With revPBE, we obtain for a Zn_Ni center in Pt3NiAl4 in R3 (1 in 4) (remark: doubtful: it includes the strain energy of another functional's geometry) a ΔE_sub of 0.7 eV.
Calculations on I substituting for Se (next to 3 Sn) in ZrSn3Se8 in P-3m1 (1 in 24) with PET-OMAD-S+D3(BJ) (machine-learned potential) yield a ΔE_sub of -0.6 eV.
Calculations on CsSrBr3 in Pnma with rSCAN (remark: doubtful: it includes the strain energy of another functional's geometry) yield an E_f of -2.4 eV atom⁻¹.
Calculations on Mg4ZrGeO8 in I-4 with rigid-ion Morse (force field) yield a bulk modulus of 55 GPa.